Calculated properties

HSE run on rutile SnO2 [P42/mnm], Ca on Sn's site, charge +1, spin 3/2, about Cs symmetry, nucleus: Sn with 6 O at 2.00 to 2.13 Å, 2.13 Å from the atom with the most spin (remark: the ground state is unsure; the isotropic part lacks core polarization) finished: a_iso(¹¹⁹Sn) = 48.1 MHz, ¹¹⁹Sn dipolar hyperfine coupling T (A∥ = a_iso + 2T) = 1.63 MHz